formula  space group  system  theory  result
(100) Co2NiCu surface  #119  slab thickness = 5.3 Å  r²SCAN  density of states within about 0.2 eV of the Fermi energy 0.843 states/eV per atom; maximum site-projected spin moment 2.000 μB
AgCu8In3  #8  neutral In vacancy (next to 1 Ag, 12 Cu and 3 In), 36-atom supercell  HSE  density of states within about 0.4 eV of the Fermi energy 0.289 states/eV per atom
Ir5InAl4  P4/mmm  -  r²SCAN  E_form -0.87 eV per atom
NbW2  #65  -  GGA-PBEsol  cell volume per atom 16.2 Å³/atom